First-principles data

| Compound | Symmetry | Method | Result |
|---|---|---|---|
| AmTaN3 | Pnma, No. 62 | HSE | theoretical energy gap for one spin direction 1.85 eV |
| CaGaIO6 | P-31c | HSE | theoretical band gap 4.7 eV |
| Ti5Ru6As | Immm, No. 71 | r²SCAN | L* 80; a* coordinate in CIELAB color space 0.00; color parameter b* -2; C* value in CIELAB color space 2 |
| Fe3Ni3Pt2 | Pmmm, No. 47 | r²SCAN | single-crystal elastic constant C44 123 GPa; single-crystal elastic constant C55 125 GPa; single-crystal elastic constant C66 144 GPa |